Calculated properties

When Al2 Ga1 P2 Sb1 (Cm) is calculated with r2SCAN, the average nearest-neighbor distance at the 4-coordinate Sb site is 2.626 Å.